DFT results

At the r²SCAN+rVV10 shifted to the HSE06 gap level, Cs₂HgSiTe₄ (I4̄2m) shows a refractive index extrapolated to infinite wavelength of 2.54, an electronic part of the relative permittivity (ε_el) of 6.46, a 589 nm refractive index of 2.98, a zero-frequency electronic birefringence Δn(0) of 0.299, a birefringence at a wavelength of 589 nm of 0.242 and a direct-transition absorption onset at α = 1 × 10⁴ cm⁻¹ of 2.10 eV.
According to r²SCAN+rVV10 shifted to the HSE06 gap, C₁₃H₁₄N₂O₃ (P1̄) has a refractive index extrapolated to infinite wavelength of 1.82, an electronic part of the relative permittivity (ε_el) of 3.30, a 589 nm refractive index of 1.92, a zero-frequency electronic birefringence Δn(0) of 0.602, a birefringence at a wavelength of 589 nm of 0.789 and a direct-transition absorption onset at α = 1 × 10⁴ cm⁻¹ of 3.11 eV.
At the r²SCAN+rVV10 shifted to the HSE06 gap level, BaTeSe (Cc) shows a refractive index extrapolated to infinite wavelength of 2.91, an electronic part of the relative permittivity (ε_el) of 8.45, a 589 nm refractive index of 2.65, a zero-frequency electronic birefringence Δn(0) of 1.404, a birefringence at a wavelength of 589 nm of 1.411 and a direct-transition absorption onset at α = 1 × 10⁴ cm⁻¹ of 1.31 eV.
According to r²SCAN+rVV10 shifted to the HSE06 gap, Cs4CeSm3S8 (R-3m) has a refractive index extrapolated to infinite wavelength of 2.02, an electronic part of the relative permittivity (ε_el) of 4.08, a 589 nm refractive index of 2.07, a zero-frequency electronic birefringence Δn(0) of 0.059, a birefringence at a wavelength of 589 nm of 0.068 and a direct-transition absorption onset at α = 1 × 10⁴ cm⁻¹ of 4.98 eV.
At the r²SCAN+rVV10 shifted to the HSE06 gap level, C₁₃H₁₂BrN₃O₄ (Cc) shows a refractive index extrapolated to infinite wavelength of 1.78, an electronic part of the relative permittivity (ε_el) of 3.18, a 589 nm refractive index of 1.84, a zero-frequency electronic birefringence Δn(0) of 0.279, a birefringence at a wavelength of 589 nm of 0.349 and a V-number of 16.
At the r²SCAN+rVV10 shifted to the HSE06 gap level, Pb4SnPoS4 (R3m) shows a refractive index extrapolated to infinite wavelength of 4.42, an electronic part of the relative permittivity (ε_el) of 19.6, a 589 nm refractive index of 5.38, a zero-frequency electronic birefringence Δn(0) of 0.051, a birefringence at a wavelength of 589 nm of 0.259 and a direct-transition absorption onset at α = 1 × 10⁴ cm⁻¹ of 0.67 eV.
At the r²SCAN+U+rVV10 shifted to the HSE06 gap level, Rb₂CaMnBr₆ (R3̄) shows a refractive index extrapolated to infinite wavelength of 1.77, an electronic part of the relative permittivity (ε_el) of 3.14, a 589 nm refractive index of 1.81, a zero-frequency electronic birefringence Δn(0) of 0.010, a birefringence at a wavelength of 589 nm of 0.010 and a V-number of 33.
At the r²SCAN+rVV10 shifted to the HSE06 gap level, CsLa₂AgS₄ (Cmcm) shows a refractive index extrapolated to infinite wavelength of 2.33, an electronic part of the relative permittivity (ε_el) of 5.42, a 589 nm refractive index of 2.47, a zero-frequency electronic birefringence Δn(0) of 0.071, a birefringence at a wavelength of 589 nm of 0.093 and a direct-transition absorption onset at α = 1 × 10⁴ cm⁻¹ of 3.39 eV.
At the r²SCAN+U+rVV10 shifted to the HSE06 gap level, K3MgMn2Cl9 (P-3m1) shows a refractive index extrapolated to infinite wavelength of 1.72, an electronic part of the relative permittivity (ε_el) of 2.94, a 589 nm refractive index of 1.74, a zero-frequency electronic birefringence Δn(0) of 0.000, a birefringence at a wavelength of 589 nm of 0.000 and a V-number of 41.
According to r²SCAN+rVV10 shifted to the HSE06 gap, PrHBr₂ (R3m) has a refractive index extrapolated to infinite wavelength of 2.07, an electronic part of the relative permittivity (ε_el) of 4.29, a 589 nm refractive index of 2.14, a zero-frequency electronic birefringence Δn(0) of 0.097, a birefringence at a wavelength of 589 nm of 0.115 and a V-number of 23.
At the r²SCAN+U shifted to the HSE06 gap level, Sr₂CrTaO₆ (I4/m) shows a refractive index extrapolated to infinite wavelength of 2.08, an electronic part of the relative permittivity (ε_el) of 4.34, a 589 nm refractive index of 2.13, a zero-frequency electronic birefringence Δn(0) of 0.011, a birefringence at a wavelength of 589 nm of 0.012 and a V-number of 31.
At the r²SCAN shifted to the HSE06 gap level, Zr₂ON₂ (P1) shows a refractive index extrapolated to infinite wavelength of 2.57, an electronic part of the relative permittivity (ε_el) of 6.59, a 589 nm refractive index of 2.70, a zero-frequency electronic birefringence Δn(0) of 0.042, a birefringence at a wavelength of 589 nm of 0.054 and a V-number of 16.